Computed values

With HSE, we obtain for the (110) MoW4Ta3 surface [P4/mmm] (film 11.3 angstroms in thickness) (remark: doubtful: it includes the strain energy of another functional's geometry) a surface formation energy of 3.33 J m⁻². Calculations on the (001) SnO2 surface [Pnma] (film 5.6 angstroms in thickness) with r²SCAN yield a surface formation energy of 0.92 J m⁻². With PET-OMat-S (machine-learned potential), we obtain for the (001) surface of LaNiAu2 [Cmcm] (15.0 Å film) a surface formation energy of 1.03 J m⁻². With r2SCAN+D4, we obtain for the (100) Al2BaS4 surface [I422] (film 3.8 angstroms in thickness) a surface formation energy of 0.36 J m⁻².